We ran HSE on cubic Laves phase HfCr2 and found that its mean density of states in a window of roughly ±0.4 eV centred on E_F is 0.449 states/eV per atom, its G_VRH is 67.19 GPa, its E_VRH is 182.4 GPa, its second-order elastic constant C11 is 283.3 GPa, its second-order elastic constant C12 is 178.2 GPa and its second-order elastic constant C44 is 79.19 GPa.
When Nb2S3 [P21/m] is calculated with GGA-PBEsol (remark: doubtful: the cell's symmetry or starting geometry may have kept it from a lower structure), the mean density of states in a window of roughly ±0.4 eV centred on E_F is 0.463 states/eV per atom.
We ran r²SCAN on ScTaIr2Sb2 [Pmn2_1, #31] (remark: doubtful: the result may have an error that comes from the set-up or the analysis) and found that its harmonic mean of the directional hole effective masses is 0.667 m_0.
When CaLaCu2Si2Ge2 [Cm] (2 + 2 superlattice) is calculated with WC (remark: doubtful: it includes the strain energy of another functional's geometry), the ΔH_f is -0.53 eV atom⁻¹.